Crystal; System; Method; Remark; Result
bare Ru(0001); gain peak (mostly the antisymmetric C-H stretch of CH3 bonded to In) in the infrared difference spectrum (after less before, reacting groups only, field normal to the surface, 20 cm-1 line width) of the step InMe3 → InMe2* + Me*, 1.0 nm² cell; r2SCAN+rVV10; "such values missed their lab check in r2SCAN+rVV10; the product may have lower forms"; vibrational frequency in the harmonic approximation 3122 cm-1
amorphous SiO2 with 4.1 OH/nm²; "band of the antisymmetric C-H stretch of CH2 bonded to two C (one mode per cell) at the reacting site before the step O-H* + O-Ru(EtCp)* → (O)2Ru* + EtCpH (earlier: Ru(EtCp)(dmpd) binds at O-H and loses dmpd as Hdmpd; dmpd = 2,4-dimethylpentadienyl), lateral cell size 1.5 nm²"; rev-vdW-DF2; "such values missed their lab check in r2SCAN+rVV10; one small patch, and a learned potential made the glass"; vibrational frequency in the harmonic approximation 2962 cm-1
hydroxyl-covered (0001) face of alpha-Al2O3 with 15.3 bridged OH groups/nm²; "band of the C-O stretch of CO bonded to Ru (the higher in wavenumber of 2 such; one mode per cell) at the reacting site after the step Ru(chd)(CO)3 → Ru(chd)(CO)2* + CO (chd = 1,3-cyclohexadiene), lateral cell size 1.4 nm²"; r2SCAN+rVV10; "such values missed their lab check in r2SCAN+rVV10; the product may have lower forms"; "vibrational frequency in the harmonic approximation 2023 cm-1; ω_harm (D in place of H) 2022 cm-1"
c-Si; Al–Li defect pair (Al_Si–Li_i), charge 0, C3v symmetry, local vibrational mode: the only one, shared by the defect's Al and Li; PBEsol at r2SCAN's lattice; -; harmonic vibrational frequency (64-site supercell, single k-point) 531 cm-1